Simulation summary

(100)-oriented HfCuGe2 surface (space group P4/nmm, no. 129), d_slab = 9.4 Å | LDA (remark: doubtful: it includes the strain energy of another functional's geometry) | surface energy γ: 2.00 J m-2